r2SCAN+D3(BJ) run on Sb2AsS2 (C2/m), Pt substituting for Sb (3-fold site), 1 in 12 finished: a-axis length = 10.61 Å, unit cell dimension b = 3.953 Å, c = 12.27 Å, average distance from the dopant site to its 3 nearest neighbors = 2.415 Å, relative change in volume per atom = -2.528 %
GGA-PBEsol run on CsHg2InSe4 (I222), Au substituting for Hg, 1 in 8 finished: a-axis length = 6.826 Å, unit cell dimension b = 8.373 Å, c = 9.145 Å, average distance from the dopant site to its 2 nearest neighbors = 2.401 Å, relative change in volume per atom = -0.824 %
r²SCAN run on L12 PtCu3, Na on the Pt site, 12.5% Na doping finished: a-axis length = 3.697 Å, average distance from the dopant site to its 12 nearest neighbors = 2.650 Å, relative change in volume per atom = 0.654 %
r²SCAN run on intermetallic MgIr2In (No. 225) finished: a-axis length = 6.315 Å
HSE06 run on cesium thallium telluride (CsTlTe) (No. 156) finished: a-axis length = 5.056 Å, c = 6.403 Å, density = 5.446 g/cm³, average nearest-neighbor distance = 3.395 Å, separation of the closest pair of atoms = 3.219 Å
r²SCAN run on indium gallium aluminum phosphide (InGa2Al2P5) (No. 119) finished: a-axis length = 3.921 Å, c = 27.85 Å
r²SCAN run on W2TiSi2C5 (No. 156) finished: a-axis length = 3.143 Å, c = 13.93 Å
HSE06 run on barium ruthenium aluminum oxide (Ba2RuAlO6) (No. 225) (remark: not the ground state) finished: a-axis length = 7.866 Å, density = 6.806 g/cm³, average nearest-neighbor distance = 2.129 Å, Ba–neighbour distance averaged over the 12 closest atoms = 2.781 Å